DFT results

Within r2SCAN, a (011)-oriented Li₄Pr₃Sn₄ surface (#71) is found to have a r2SCAN E_ads(NH₃, molecular) of -0.93 eV.

Within r2SCAN+rVV10, Ba₃MgTl (#63) is found to have an average surface energy of the equilibrium crystal shape of 0.44 J/m2, a largest {hkl} Wulff area fraction of 37 %, a flatness of the crystal's equilibrium form of 1.58, an elongation of the Wulff shape of 1, an equilibrium morphology sphericity of 0.88 and a 5 nm particle formation energy of -0.096 eV per atom.